Computed values

YSb (Immm)
functional: DFT (r2SCAN)
calculated E_gap: 0.00 eV

pyrite CuS2, point defect Se_S, substitution level 1/16
functional: DFT (r2SCAN)
density of states N(E) averaged over approximately EF ± 0.4 eV: 0.477 states/eV per atom

CoCuAl (110) surface (F-43m, no. 216), d_slab = 5.9 Å
functional: MACE-MPA-0 (machine-learned potential)
surface energy: 1.22 J/m2

Sc2TaNbO8 (P2, no. 3), point defect Cu_i (q = 0), vs. pure elements, 24 atoms/cell
functional: DFT (PBE)
formation enthalpy: 4.04 eV

2H-Au (0001) surface, d_slab = 7.3 Å
functional: DFT (LDA)
remark: doubtful
density of states N(E) averaged over approximately EF ± 0.2 eV: 0.285 states/eV per atom

GaAlO3 (R-3, no. 148), point defect Co_Ga, substitution level 1/8
functional: HSEsol
calculated energy gap between occupied and unoccupied states: 0.000 eV
total spin magnetic moment of the cell: 4 μB
highest spin magnetic moment among all atomic sites: 3.016 μB

Na3CaYSe4 (P-43m, no. 215), point defect Ca_Y (q = 0), vs. pure elements, 36 atoms/cell
functional: PET-OMat-S (machine-learned potential)
formation enthalpy: 0.91 eV

Ti2Zr3Al (R32, no. 155), point defect Ti_Zr (q = 0), vs. pure elements, 24 atoms/cell
functional: DFT (PBEsol)
formation enthalpy: -0.06 eV

alpha-ZrSi, point defect Al_Si, -1.6% equibiaxial strain parallel to (001), Al doping level 25%
functional: DFT (PBEsol)
density of states N(E) averaged over approximately EF ± 0.4 eV: 0.376 states/eV per atom

B11 TiAg (100) surface (P4/nmm, no. 129), d_slab = 8.6 Å
functional: RPBE
remark: doubtful: it includes the strain energy of another functional's geometry
surface energy: 1.50 J/m2

WTe2, point defect Br_Te (site 1 of 2) in a sheet, x_Br = 12.5%
functional: DFT (PBE)
density of states N(E) averaged over approximately EF ± 0.4 eV: 0.215 states/eV per atom

Cs2InAlBr4Cl2 (I4/mmm), (100) surface, 15.8 Å film
functional: DFT (PBEsol)
remark: doubtful: the cells may differ in a second way, such as a distortion that only some of them made, so their differences needn't come from the stated change
conduction band minimum below the vacuum level: 2.52 eV

AuI (P42/ncm, no. 138), free-standing 2D crystal, 2L
functional: PBE+D3(BJ)
avg. NN distance rNN: 2.665 Å
out-of-plane distance between the outermost atoms: 11.41 Å
average spacing between adjacent layers: 6.997 Å

RuIr, thin (110)-oriented layer, ≈8-Å-thick layer, film plane {100} in the underlying cubic frame, outermost Ir exchanged for Ge
functional: DFT (PBEsol)
density of states N(E) averaged over approximately EF ± 0.2 eV: 1.264 states/eV per atom

Na2PtH6 (110) surface (Fm-3m, no. 225), d_slab = 10.2 Å
functional: DFT (PBEsol)
conduction band minimum below the vacuum level: 2.60 eV

hcp Tc (10-10) surface, d_slab = 11.8 Å
functional: DFT (PBEsol)
density of states N(E) averaged over approximately EF ± 0.2 eV: 0.964 states/eV per atom

β-GaSe, free-standing 2D crystal, 2L
functional: optB86b-vdW
conduction band minimum below the vacuum level: 4.08 eV
experiment: GaSe (phase not stated): electron affinity 3.35 eV

ScInN2 (P4/mmm, no. 123), point defect Cd_In, substitution level 1/8
functional: DFT (PBE)
remark: doubtful
total spin magnetic moment of the cell: 0.000 μB
highest spin magnetic moment among all atomic sites: 0.000 μB

fluorite-type CoSi2 (Fm-3m), (111) surface, 15.3 Å film
functional: DFT (PBEsol)
surface energy: 1.73 J/m2

Au8Pb3Ge (P-4m2, no. 115)
functional: DFT (PBEsol)
formation enthalpy: 0.01 eV atom⁻¹

CuInO2 (11-20) surface (R3m, no. 160), d_slab = 7.0 Å
functional: DFT (PBEsol)
remark: doubtful: it includes the strain energy of another functional's geometry
surface energy: 0.73 J/m2

TaVN2 (P-6m2), (11-20) surface, 8.5 Å film
functional: DFT (r2SCAN)
E_vac − EF: 4.10 eV

Sn4Se5S3 (Cm), sheet, 2 layers
functional: PBE+D3
remark: doubtful
conduction band minimum below the vacuum level: 5.43 eV

RuNi2AgAl4 (P4/mmm, no. 123), point defect V_Ni (q = 0) (site 1 of 2), supercell of 32 atoms
functional: DFT (PBEsol)
density of states N(E) averaged over approximately EF ± 0.4 eV: 0.430 states/eV per atom

LiAg2, (001) film, about 14 Å thick ({0001} on the underlying hexagonal axes), with Cd for the outermost Ag
functional: DFT (PBEsol)
calculated E_gap: 0.00 eV

CGeSi6 (11-20) surface (P3m1, no. 156), d_slab = 7.4 Å
functional: DFT (PBE)
avg. NN distance rNN: 2.170 Å
distance between the top and bottom atomic planes of the slab: 6.425 Å
smallest interatomic separation: 1.805 Å

SnSi3Ge4 (P-43m, no. 215)
functional: GFN1-xTB (tight binding)
transverse acoustic velocity vT in polycrystalline form: 2.749 km/s
θD^el: 317.1 K

InSbSe2Te, point defect Sn_Sb in a sheet, x_Sn = 25%
functional: PBE+D3
remark: doubtful: the moment doesn't fit the electron count, so bands are partly filled on this k-mesh
total spin magnetic moment of the cell: 0.541 μB
highest spin magnetic moment among all atomic sites: 0.043 μB

HfCuGe (I4/mmm, no. 139)
functional: revPBE
density of states N(E) averaged over approximately EF ± 0.2 eV: 0.268 states/eV per atom

BiSbSe2Te, point defect V_Sb (q = 0) in a sheet, vs. pure elements, 20 atoms/cell
functional: DFT (r2SCAN)
remark: doubtful: it includes the strain energy of another functional's geometry
formation enthalpy: 2.17 eV

FeCoNi (I4mm, no. 107), point defect Zn_Fe, x_Zn = 20%
functional: DFT (PBEsol)
a: 2.460 Å
unit cell dimension c: 10.65 Å
⟨dNN⟩ (dopant site, 12-fold coordination): 2.510 Å
volumetric strain based on volume per atom: 0.701 %

HfTiSe4 (P-3m1, no. 164), point defect H_i (q = 0), vs. pure elements, 24 atoms/cell
functional: r2SCAN+D3(BJ)
formation enthalpy: 0.63 eV